{"compound": "TiTaNbCo9", "space_group": "No. 99", "method": "MACE-MPA-0 (machine-learned potential)", "remark": "without LO-TO splitting", "maximum zone-center phonon frequency (no LO-TO splitting) [cm^-1]": 272}